Calculated properties

- monoclinic Li2CdSiTe2Se2 (C2, monoclinic): r²SCAN electron effective mass 0.20 electron masses
- orthorhombic Au13Cu3 (Amm2, orthorhombic): GGA-PBEsol density of states within about 0.4 eV of the Fermi level 0.300 states/eV per atom
- rhombohedral Fe3Co2Ga3 (R3m, rhombohedral), neutral Co-on-Ga antisite defect (Co(Ga)) (site 3 of 3), 48-atom host supercell: GGA-PBEsol (remark: doubtful) mean outward shift of the defect site's first shell of neighbours -0.025 Å, largest shift of a host atom 0.089 Å
- orthorhombic ordered Si0.5Ge0.5 (Pmma, orthorhombic): PET-OMAD-S (machine-learned potential) volume 21.3 Å³ per atom
- hexagonal Zr5AgSn3 (P63/mcm, hexagonal), substitutional Cd on the Ag site (Cd(Ag)), 1 out of 4: r²SCAN density of states within about 0.4 eV of the Fermi level 0.694 states/eV per atom
- (010) monoclinic ordered CdS0.25Se0.75 surface (C2/m, monoclinic), 7.9 Å thick: r²SCAN mean distance to the nearest neighbour 2.622 Å, distance between the film's outermost nuclei 6.330 Å, shortest distance between two atoms 2.546 Å
- (10-10) hexagonal CaHgSn surface (P63mc, hexagonal), 8.3 Å thick: HSE06 work function 3.97 eV
- trigonal Mg3Cd2ZnSe6 (P3m1, trigonal), substitutional As on the Se site (As(Se)) (next to 1 Mg and 3 Zn), 1 out of 24: PBEsol+SOC net spin moment of the cell 0.992 μB, largest spin moment on one atom 0.245 μB, largest orbital moment on one atom, in size 0.018 μB